* supported Sn_3 cluster on a single layer of MoS2, lowest form found, unreacted with the surface: PBEsol (remark: the same calculation in r2SCAN+rVV10 missed its lab check; the program warned about an electronic state) energy released per atom on forming the adsorbed cluster from free gas-phase atoms (positive if exothermic) 2.47 eV
* a 2-atom Rh cluster on bare Si(100), with buckled dimers (p(2×2)), lowest form found, including any reaction with the surface: HSE06+D3(BJ)//r2SCAN+rVV10 (remark: the same calculation in r2SCAN+rVV10 missed its lab check; it reacts with the surface, and a lower structure may well be missing; the program warned about an electronic state) energy released per atom on forming the adsorbed cluster from free gas-phase atoms (positive if exothermic) 4.88 eV